Task: estimate the r²SCAN+rVV10 result for VSeBr (space group C2/m, no. 12).
Answer: me* 4.00 m₀

Task: estimate the r²SCAN+U result for SrLa2Co3O9 (space group P-1).
Answer: me* 1.20 m₀

Task: estimate the r²SCAN+U result for CsK2Mn(PO4)2 (space group C2/m, no. 12).
Answer: me* 47.00 m₀

Q: What does r²SCAN+rVV10 give for CsRb3Ag2As2 (space group Pm, no. 6)?
A: The me* is 0.40 m₀.

Q: What does r²SCAN+rVV10 give for Sr(BF4)2 (space group P-3m1)?
A: The me* is 0.72 m₀.

Task: estimate the r²SCAN+U result for Zn2FeTeO6 (space group P1, no. 1).
Answer: me* 0.30 m₀

Task: estimate the r²SCAN+rVV10 result for Fr2PdH4 (space group P42/mnm).
Answer: me* 1.30 m₀

Q: What does DFT (r2SCAN) give for AgPbAsS3 (space group P21/c)?
A: The me* is 0.66 m₀.

Task: estimate the r²SCAN+U result for SrMg30FeO32 (space group P4/mmm, no. 123).
Answer: me* 0.38 m₀

Task: estimate the r²SCAN+rVV10 result for K2TlTaTe4 (space group I-4, no. 82).
Answer: me* 1.10 m₀

Task: estimate the r²SCAN+rVV10 result for C4H7BF2N2O2 (space group P2_1/c, no. 14).
Answer: me* 12.00 m₀

Q: What does r²SCAN+U+rVV10 give for KCu2MnCl8 (space group P-1, no. 2)?
A: The me* is 3.20 m₀.

Task: estimate the r²SCAN+rVV10 result for CdTcCl6 (space group P-31m, no. 162).
Answer: me* 23.00 m₀

Q: What does DFT (r2SCAN) give for Rb2KAsF6 (space group Fm-3m, no. 225)?
A: The me* is 2.80 m₀.

Q: What does r²SCAN+rVV10 give for Rb2HfBr2F4 (space group I4/mmm, no. 139)?
A: The me* is 6.20 m₀.

Task: estimate the DFT (r2SCAN) result for Ru3Al2Si3 (space group P-1).
Answer: me* 0.64 m₀

Task: estimate the DFT (r2SCAN) result for Rb2Mo(O2)4 (space group P2_1/c, no. 14).
Answer: me* 29.00 m₀

Q: What does r²SCAN+rVV10 give for K4ZnP2 (space group R-3m)?
A: The me* is 0.30 m₀.

Task: estimate the r²SCAN+rVV10 result for Lu2Br3 (space group C2/m, no. 12).
Answer: me* 1.40 m₀

Q: What does r²SCAN+rVV10 give for double perovskite Cs2AgInBr6 (space group Fm-3m, no. 225)?
A: The me* is 0.21 m₀.

Q: What does DFT (r2SCAN) give for K4Sr(CN2)3 (space group Im-3m, no. 229)?
A: The me* is 0.58 m₀.

Q: What does r²SCAN+rVV10 give for Ba2CuBr6 (space group P21/c)?
A: The me* is 15.00 m₀.

Q: What does r²SCAN+rVV10 give for CdGaBrCl4 (space group C2/m, no. 12)?
A: The me* is 0.54 m₀.

Q: What does r²SCAN+rVV10 give for C16H14N2O5 (space group P-1, no. 2)?
A: The me* is 6.70 m₀.